Calculated properties

r²SCAN+rVV10 predicts that the cesium lithium mercury selenide CsLiHgSe$_{2}$ in I$\bar{4}$m2 has a formation energy of -1.06 eV/atom.
GGA-PBE gives elpasolite Cs$_{2}$NaEuCl$_{6}$ a magnetic moment of 0.60 μB/atom.
r²SCAN predicts that the barium manganese cobalt arsenide Ba$_{2}$Mn$_{3}$CoAs$_{4}$ in C2/m has a magnetic moment of 0.00 μB/atom.
r²SCAN gives Li2FeS2 in Pc a density of 2.55 g/cm³, an energy above competing phases of 58 meV/atom and a cohesive energy of 3.81 eV/atom.